Simulation summary

Ga(CH3)3 + CH3C(O)OH → Ga(CH3C(O)O)(CH3)2 + CH4 (protonolysis, gas phase) was studied in ωB97X-D3(BJ), where its Ga-O bond length in the first product (bond formed by the reaction) equals 2.04 Å, its Mayer bond order between the newly bonded Ga and O atoms in the first product equals 1.01, its Hirshfeld charge of Ga in the first product equals 0.53 e, its interatomic distance R(H-C) of the newly created bond in the second product equals 1.10 Å and its Mayer's bond order for the new hydrogen-carbon bond in the second-listed product equals 1.00.
the first transition state in the aqueous cleavage of the Ga-O bond of GaCl2(H2O)-OGa(OH)2(H2O) (a cluster model of Ga2O3) by HF with H3O⁺ (3 further explicit waters, etchant at 1 mol/L, its parts already together, a path on which the metal first binds the new group; at this point: Ga-F forms) was studied in B3LYP-D4/C-PCM, where its internuclear distance of the scissile Ga–O bond to the leaving group equals 1.897 Å, its unsigned wavenumber of the imaginary mode equals 92 cm^-1, its gallium–fluorine separation along the forming bond equals 2.600 Å and its angle of the bond being formed to the leaving-group bond equals 76 deg.